## Zr₆Al₂PN in C2/m, no. 12
PET-OMat-S (machine-learned potential) results
bulk modulus B0: 113 GPa

## CsGeO₆Br in P312, no. 149
r²SCAN results
remark: doubtful: two programs disagree under PBEsol
cell volume per atom: 15.8 Å3/atom

## TaVSi₂As₂ in P4mm, no. 99, +1.2% biaxial strain in the (110) plane
r²SCAN results
mean density of states in a window of roughly ±0.2 eV centred on EF: 0.230 states/eV per atom
elastic strain energy: 5.199 meV/atom
average in-plane stress (σxx + σyy)/2 (tensile > 0): 4.475 GPa

## K₂NaGeOF₅ in I4mm, no. 107, +2.25% biaxial strain in the (110) plane, other dimensions held
r²SCAN results
computed min. direct gap: 4.059 eV

## WTi₂Al₃ in Amm2, no. 38
HSE12s results
computed band gap Eg: 0.00 eV

## Al₆P₄SbAs in C222, no. 21
vdW-DF-C09 results
directionally averaged hole effective mass (harmonic mean): 0.315 m_0

## RaCrS₂ in P4/nmm, no. 129, spins alternating (110) planes
GGA-PBEsol results
magnetic moment per atom: 0.00 μ_B/atom

## C₄H₁₀N₂O₄ in Pccn, no. 56, +2% biaxial strain in the (010) plane, other dimensions held
r2SCAN+D3(BJ) results
computed min. direct gap: 5.660 eV

## Hg₂MgSeTe₂ in P3m1, no. 156
PET-MAD-S 1.6 (machine-learned potential) results
polycrystalline shear modulus in the Voigt-Reuss-Hill approximation: 12.98 GPa
E_Hill: 35.24 GPa
stiffness matrix element C11: 63.12 GPa
stiffness matrix element C12: 32.88 GPa
stiffness matrix element C13: 27.49 GPa
stiffness matrix element C33: 69.22 GPa

## MnFeSi2 in P21
r²SCAN results
magnetic moment per atom: 0.79 μ_B/atom

## InF₃ in Pm-3m, no. 221
GGA-PBEsol results
density: 4.005 g/cc
⟨dNN⟩: 2.073 Å
unit-cell parameter a: 4.145 Å
average nearest-neighbor distance at the 6-coordinate In site: 2.073 Å
lab value: InF3 (hexagonal, R-3c): density = 4.39 g/cm³ (298 K)

## BaAg₂ZnPb in Imm2, no. 44
GGA-PBEsol results
elastic Debye temperature θD: 160.1 K

## MnRhCoGe in F-43m, no. 216, +1% uniaxial strain along [111]
HSE results
mean density of states in a window of roughly ±0.2 eV centred on EF: 0.251 states/eV per atom
spin polarisation near the Fermi level: 40.82 %
maximum local spin moment: 3.865 Bohr magnetons

## InAlPAs in Pmm2, at 6 GPa
AM05 results
CBM effective mass: 0.29 m_0

## ScO2 in C2/m, +2.4% biaxial strain in the (001) plane, other dimensions held
r²SCAN results
CBM effective mass: 1.62 m_0

## La₂CuSn₆ in Amm2, no. 38, +2% biaxial strain in the (001) plane
GGA-PBEsol results
cell volume per atom: 26.8 Å3/atom

## Sr₄OSe₃ in P4/mmm, no. 123
SCAN results
computed min. direct gap: 2.097 eV

## Nb4SnC3 in P63/mmc
PET-OMAD-S (machine-learned potential) results
remark: without LO-TO splitting
highest Γ-point phonon frequency: 627 cm⁻¹

## Pt₂Ni₃Pb₄ in P3m1, no. 156
GGA-PBEsol results
cell volume per atom: 18.7 Å3/atom

## Lu2ScNbO7 in Cm
r²SCAN results
remark: doubtful
directionally averaged hole effective mass (harmonic mean): 1.880 m_0

## Mo₃SSe₅ in Cm, no. 8, +1.5% biaxial strain in the (001) plane
r2SCAN+D3(BJ) results
unit-cell parameter a: 13.22 Å
cell parameter along the b axis: 3.332 Å
c-axis length: 9.980 Å
density: 6.419 g/cc
⟨dNN⟩: 2.482 Å
minimum distance from Mo to its nearest neighbors: 2.392 Å

## Mo₅Al₂ in R-3m, no. 166
GGA-PBEsol results
cell volume per atom: 15.2 Å3/atom

## InGeP in P6₃mc, no. 186
BEEF-vdW results
remark: doubtful: it relaxed to a cell whose proportions differ from the given one's by over 8%
589 nm reflectivity: 63.47 %
refractive index n (λ = 589 nm): 3.907
extinction coefficient κ (λ = 589 nm): 4.324
refractive index n (λ = 193 nm): 0.606
extinction coefficient κ (λ = 193 nm): 2.207

## Hg7O3Cl2 in Pbcm, +2% biaxial strain in the (001) plane, other dimensions held
r²SCAN results
computed min. direct gap: 1.278 eV